DFT results

formula, case, functional, remark, electric quadrupole interaction constant C_Q(⁶⁷Zn) [MHz]
amorphous gallium-zinc oxide (1:5 Ga:Zn), "Zn atom (bonded to 4 O; 3.09 Å from the defect) at interstitial H (charge +1; as a hydroxyl; nearest metals Zn at 2.4 Å, Ga at 2.5 Å, Zn at 2.6 Å, Ga at 2.6 Å and Zn at 2.8 Å)", LAK on r²SCAN geometries, such values missed their lab check; a learned potential made the glass, -12.0